Ti6CuGa2 in P-62m, v(Ti)^0 (13-fold site), 27-atom host supercell, chemical potentials taken from the elemental phases | HSE06 (remark: doubtful: it includes the strain energy of another functional's geometry) | formation energy 2.82 eV
Zr4NiGa in I422, Mn(Ni), 1 out of 4 | PBEsol | substitution energy 0.96 eV